First-principles data

Compound; Case; Theory; Remark; Stable charge state throughout the Si band gap [e]
In_Si with additional H near the SiO2/Si(001) interface of model 3; 3.4 Å into the Si from interface 1; HISS; "one site in one model; shallow levels aren't counted"; 0.00